Calculated properties

Within PBEsol, HfZr2TiSe8 in P-42m, No. 111 is found to have a cell volume per atom of 22.6 A^3/atom.

Ba2NbSnO6 in P4/mmm, No. 123 was studied in LDA (remark: doubtful), where its mean density of states in a window of roughly ±0.2 eV centred on EF equals 0.121 states/eV per atom.